Simulation summary

Compound	Method	Minimum distance across the interface d$_{min}$ [Å]	Potential step due to the interface dipole [eV]
Pr$_2$O$_2$Te(102) [I4/mmm]/Si$_3$Ge(110) [P$\bar{4}$m2] [diamond structure (100)] junction	r2SCAN+rVV10	1.68	-1.91